| Crystal | Space group | System | Functional | Result | observed |
|---|---|---|---|---|---|
| Rb2CuVTe2Se2 | C2/c, No. 15 | - | r2SCAN+rVV10 | density 4.56 g/cm³; energy above competing phases 18 meV/atom; cohesive energy 3.53 eV/atom | - |
| Ta8C7 | Fm-3m, No. 225 | - | r²SCAN | density 14.53 g/cm³; energy above competing phases 32 meV/atom; cohesive energy 8.43 eV/atom; states at Fermi level 0.34 per eV per atom | - |
| RhVO4 | P21 | - | r2SCAN+U | density 5.95 g/cm³ | - |
| Nd3CuO | Cmcm | - | r²SCAN | density 7.47 g/cm³; energy above competing phases 21 meV/atom; states at Fermi level 0.72 per eV per atom | - |
| chalcopyrite CuAlS2 | I-42d, No. 122 | - | r²SCAN | density 3.50 g/cm³; energy above competing phases -62 meV/atom; cohesive energy 4.32 eV/atom | density = 3.47 g/cm³ (chalcopyrite) |
| BaPrAlTiO6 | P4mm | - | r²SCAN | density 6.33 g/cm³; energy above competing phases 40 meV/atom | - |
| ThAgAsO | P4/nmm | - | r²SCAN | density 9.75 g/cm³; energy above competing phases -16 meV/atom; cohesive energy 5.68 eV/atom | - |
| MnIn17Ga18As35S | Pm, No. 6 | - | r2SCAN+rVV10 | density 5.45 g/cm³; energy above competing phases 37 meV/atom; cohesive energy 3.35 eV/atom; states at Fermi level 0.00 per eV per atom | - |
| Hf2Zn2N | P-3m1 | - | r²SCAN | density 10.76 g/cm³; cohesive energy 4.93 eV/atom; states at Fermi level 0.233 per eV per atom | - |
| Sr8Mn2FeN8 | C2/m, No. 12 | - | r²SCAN | density 4.52 g/cm³; energy above competing phases -1 meV/atom; cohesive energy 4.20 eV/atom; states at Fermi level 0.21 per eV per atom | - |
| GdSiSe3 | P21/c | - | r²SCAN | density 5.66 g/cm³; energy above competing phases 0 meV/atom; cohesive energy 4.56 eV/atom | - |
| IrVO4 | Cmcm, No. 63 | - | r2SCAN+U | density 6.88 g/cm³; energy above competing phases 68 meV/atom | - |
| Pt21Bi2As6 | Fm-3m, No. 225 | ISPIN = 1 | r2SCAN+rVV10 | density 17.12 g/cm³; cohesive energy 5.26 eV/atom; states at Fermi level 0.339 per eV per atom | - |
| Th5Bi3 | P63/mcm, No. 193 | - | r2SCAN+rVV10 | density 11.68 g/cm³; energy above competing phases 78 meV/atom; cohesive energy 5.45 eV/atom; states at Fermi level 1.20 per eV per atom | - |
| Pb2Bi2Cu2O4TeSe | P4mm, No. 99 | - | r2SCAN+rVV10 | density 9.12 g/cm³; energy above competing phases 22 meV/atom; cohesive energy 3.90 eV/atom | - |
| Sr2(AsO4)Cl | P21/c | - | r²SCAN | density 3.73 g/cm³; energy above competing phases 115 meV/atom; cohesive energy 4.90 eV/atom | - |
| CrIrWO6 | P42nm, No. 102 | - | r2SCAN+U | density 9.06 g/cm³; energy above competing phases 68 meV/atom | - |
| ZnTaNbO6 | Cm, No. 8 | - | r²SCAN | density 6.99 g/cm³; energy above competing phases 22 meV/atom; cohesive energy 6.36 eV/atom | - |
| Zr2AuN | Cmcm, No. 63 | - | r²SCAN | density 10.19 g/cm³; energy above competing phases -25 meV/atom; cohesive energy 6.22 eV/atom; states at Fermi level 0.26 per eV per atom | - |
| BaAl4 | Cmcm, No. 63 | - | r²SCAN | density 3.41 g/cm³; energy above competing phases 35 meV/atom; cohesive energy 3.53 eV/atom; states at Fermi level 0.19 per eV per atom | BaAl4 (I4/mmm): density = 3.54 g/cm³ (X-ray density) |
| KCuZnTe2 | I-4m2 | - | r²SCAN | density 5.15 g/cm³; energy above competing phases 36 meV/atom; cohesive energy 2.78 eV/atom | KCuZnTe2 (tetragonal, I4/mmm): density = 5.172 g/cm³ (X-ray density) |
| Ge2SiN4 | R-3, No. 148 | - | r²SCAN | density 4.67 g/cm³; energy above competing phases -1 meV/atom; cohesive energy 5.05 eV/atom | - |
| Hf2InN | P63/mmc, No. 194 | - | r²SCAN | density 12.05 g/cm³; energy above competing phases -27 meV/atom; cohesive energy 6.11 eV/atom; states at Fermi level 0.36 per eV per atom | - |
| TaNbMoBAs | Cmcm | - | r2SCAN+rVV10 | density 10.39 g/cm³; energy above competing phases 145 meV/atom; cohesive energy 6.63 eV/atom; states at Fermi level 0.24 per eV per atom | - |
| CaCdSe2 | P3m1, No. 156 | - | r2SCAN+rVV10 | density 4.68 g/cm³; energy above competing phases 113 meV/atom; cohesive energy 3.66 eV/atom | - |
| Cs3Na2CuAs2 | P63/mmc, No. 194 | - | r2SCAN+rVV10 | density 4.02 g/cm³; energy above competing phases 41 meV/atom; cohesive energy 2.30 eV/atom | - |
| BAsO3 | R3, No. 146 | - | r2SCAN+rVV10 | density 3.33 g/cm³; cohesive energy 5.44 eV/atom | - |
| SnSO4 | Pnma, No. 62 | - | r²SCAN | density 3.99 g/cm³; energy above competing phases 45 meV/atom; cohesive energy 4.39 eV/atom | density = 4.15 g/cm³ (experimental, not X-ray) |
| Tl3InZr2O10 | P-1, No. 2 | - | r²SCAN | density 8.27 g/cm³; energy above competing phases 131 meV/atom; cohesive energy 4.96 eV/atom | - |
| In2WO4 | Fd-3m | - | r²SCAN | density 6.10 g/cm³; energy above competing phases 178 meV/atom; cohesive energy 5.06 eV/atom | - |
| Hf10Ta2Be4HgSi8Te4 | C2/m, No. 12 | - | r2SCAN+rVV10 | density 9.46 g/cm³; cohesive energy 5.85 eV/atom; states at Fermi level 0.263 per eV per atom | - |
| Ta6Ni16Ge3Si4 | I4/mmm, No. 139 | - | r²SCAN | density 11.07 g/cm³; energy above competing phases 4 meV/atom; cohesive energy 5.77 eV/atom; states at Fermi level 0.63 per eV per atom | - |